1. Ti3Ba2O8 (#12): DFT (r2SCAN) magnetic moment per atom 0.00 μB/atom
2. Na2ZnCoO4 (P2/c): DFT (r2SCAN) shear modulus μ 73 GPa, Young's modulus 184 GPa
3. GaGeSe (#166): hybrid DFT (HSE06) computed energy band gap 0.94 eV
4. Al9Ru2Ba (#191): DFT (r2SCAN) average volume per atom 19.3 A^3/atom
5. RuCd8Hg3Te8Se4 (#8): r²SCAN+rVV10 average volume per atom 32.2 A^3/atom
6. AlO2H(010) surface (#31): DFT (r2SCAN) surface energy per unit area 0.64 J/m^2 [experimental value: AlO2H (boehmite, Cmcm): mean surface energy 0.5 J/m²]
7. AlZr3O (#63): DFT (r2SCAN) shear modulus μ 81 GPa, Young's modulus 205 GPa
8. Co4Mo3NbSi4 (#5), spin polarisation off: DFT (r2SCAN) mass density 8.25 g/cm^3, cohesive energy 5.53 eV/atom, electronic DOS g(EF) 0.774 per eV per atom
9. K2BaGa4Si8Te24 (P422): r²SCAN+rVV10 mass density 4.47 g/cm^3, energy relative to the most stable decomposition products 31 meV/atom, cohesive energy 3.31 eV/atom
10. Sc16Zn7RaO32 (#8): r²SCANh average volume per atom 12.2 A^3/atom
11. OsGdSr2O6 (#12): DFT (r2SCAN) shear modulus μ 56 GPa, Young's modulus 149 GPa
12. ZnCu4Zr (#216): DFT (r2SCAN) mass density 8.39 g/cm^3, energy relative to the most stable decomposition products -1 meV/atom, cohesive energy 3.97 eV/atom, electronic DOS g(EF) 0.18 per eV per atom